First-principles data

RuIr3 (P63/mmc), Cr substituting for Ru, 1 in 6
functional: PBEsol+DMFT
largest lasting moment of a d shell in the paramagnet: 0.387 μB
largest instantaneous moment of a d shell: 2.098 μB

CaNi2Zn3 (P6/mmm), Fe atom occupying a Ni lattice site, 1/12 substitution
functional: r2SCAN
lattice constant a: 8.922 Å
lattice constant c: 4.042 Å
mean distance from the doped site to its 6 nearest neighbours: 2.495 Å
change in volume per atom: 0.584 %

Ga4Al3P2As5 (R3m), In atom occupying a Ga lattice site (site 3 of 4), 1/12 substitution
functional: SevenNet-0 (machine-learned potential)
substitution energy: 0.40 eV

Pd7AlGe2 (I4/mmm), (100) facet, 6.0 Å thick layer
functional: r2SCAN
theoretical band gap: 0.00 eV